Computed values

formula & case & method & remark & average polar displacement of Zr along a [Å] & avg. Zr polar shift ∥ b [Å] & site-averaged Zr polar displacement δ$_{c}$ [Å] \\
\hline
perovskite BaZrO3 with 1 Zn for Zr and 2 La for Ba in 8 formula units & lowest arrangement found, stress-free, space group P1, pseudocubic axes a ≤ b ≤ c & r2SCAN+rVV10 & not checked against measurements; includes local shifts around the defects & 0.010 & 0.008 & 0.024 \\
BaZrO$_{3}$ (perovskite, 8 f.u. cell, 1 Zn in place of Ba) & stress-free, space group P1, pseudocubic axes a ≤ b ≤ c & PBEsol & not checked against measurements; includes local shifts around the defects & 0.012 & 0.046 & 0.062 \\